hexagonal Mn3Ge (space group P63/mmc) was studied in PBEsol+SOC, where its calculated band gap Eg equals 0.00 eV. Experiment gives Mn3Ge (phase not stated) a band gap of 0 eV (a metal, no gap).
Within r2SCANh, GaAl2NP2 (space group #156) (-0.5% (0001) biaxial strain) is found to have a calculated band gap Eg of 0.98 eV.